{"formula": "Lu5Ir2(001) surface", "sg": "C2/c, no. 15", "case": "film 10.4 angstroms in thickness", "xc": "BLYP", "density of states within about 0.2 eV of the Fermi level [states/eV per atom]": 0.885}
{"formula": "AgAl7(11-20) surface", "sg": "R-3m, no. 166", "case": "film 5.7 angstroms in thickness", "xc": "DFT-PBEsol", "remark": "doubtful", "density of states within about 0.2 eV of the Fermi level [states/eV per atom]": 0.481}
{"formula": "CaTaGe(101) surface", "sg": "P4/nmm, no. 129", "case": "film 7.2 angstroms in thickness", "xc": "optPBE-vdW", "density of states within about 0.2 eV of the Fermi level [states/eV per atom]": 0.855}
{"formula": "CoNi2Te2(110) surface", "sg": "Ibam, no. 72", "case": "film 10.3 angstroms in thickness", "xc": "DFT-HSE06", "density of states within about 0.2 eV of the Fermi level [states/eV per atom]": 0.404}
{"formula": "Ta6W5Mo(010) surface", "sg": "Immm, no. 71", "case": "film 13.6 angstroms in thickness", "xc": "DFT-HSE06", "density of states within about 0.2 eV of the Fermi level [states/eV per atom]": 0.633}
{"formula": "CrCo3", "case": "(0001)-oriented slab, ~8 Å thick, outermost Co replaced by Fe", "xc": "DFT (LDA)", "remark": "doubtful", "density of states within about 0.2 eV of the Fermi level [states/eV per atom]": 1.097, "spin polarisation near the Fermi level [%]": -18.05, "largest spin moment on one atom [μB]": 1.735}
{"formula": "MnNi2Zn", "sg": "Fm-3m", "case": "(110) surface, 8.0 Å film", "xc": "DFT (LDA)", "density of states within about 0.2 eV of the Fermi level [states/eV per atom]": 0.605, "largest spin moment on one atom [μB]": 3.532}
{"formula": "LaBi2Sb2", "sg": "Cmcm", "case": "(110) surface, 8.8 Å film", "xc": "DFT-PBEsol", "density of states within about 0.2 eV of the Fermi level [states/eV per atom]": 0.631}
{"formula": "Pd2Te2SeS", "sg": "P3m1, no. 156", "xc": "DFT (LDA)", "density of states within about 0.2 eV of the Fermi level [states/eV per atom]": 0.415}
{"formula": "LaIr2GaGe(100) surface", "sg": "P4/nmm, no. 129", "case": "film 6.3 angstroms in thickness", "xc": "r²SCAN+D3(BJ)", "density of states within about 0.2 eV of the Fermi level [states/eV per atom]": 0.515}
{"formula": "Zr3NbS8", "sg": "R-3m", "case": "sheet, 1 layer", "xc": "DFT-HSE06", "density of states within about 0.2 eV of the Fermi level [states/eV per atom]": 0.387}
{"formula": "Ti4RhAg", "sg": "P4/mmm", "xc": "vdW-DF3-opt2", "density of states within about 0.2 eV of the Fermi level [states/eV per atom]": 0.606}
{"formula": "Y2ZnIn", "case": "(110) film, about 10 Å thick, with Al for the outermost In", "xc": "DFT (LDA)", "density of states within about 0.2 eV of the Fermi level [states/eV per atom]": 1.089}
{"formula": "PbFe2SnO6", "sg": "Pmn21", "case": "(110) surface, 8.9 Å film", "xc": "DFT-r2SCAN", "remark": "not the ground state", "density of states within about 0.2 eV of the Fermi level [states/eV per atom]": 0.358, "spin polarisation near the Fermi level [%]": -6.99, "largest spin moment on one atom [μB]": 3.852}
{"formula": "Pd3Se", "sg": "Cmcm", "case": "(110) surface, 4.5 Å film", "xc": "DFT-PBEsol", "density of states within about 0.2 eV of the Fermi level [states/eV per atom]": 1.184}
{"formula": "Ni2Sn3", "case": "(0001)-oriented slab, slab thickness of about 11 Å", "xc": "HSE12", "density of states within about 0.2 eV of the Fermi level [states/eV per atom]": 0.414}